bare Cu(111) slab, Sn atom (in H2Sn; bonded to 2 H, and to 3 Cu of the surface) of reacted SnH4 (split into H2Sn (on Cu) and 2 × H (on Cu)), coverage 1.14 per nm²
functional: r2SCAN on r2SCAN+rVV10 geometries
remark: other products may be lower
ground-state Bader charge of Sn: 0.76 e
net Bader charge of the core-ionized tin atom, core-hole charge included: 0.52 e
Bader electrons gained by the adsorbate upon core-hole creation (overestimates the charge transfer): 1.13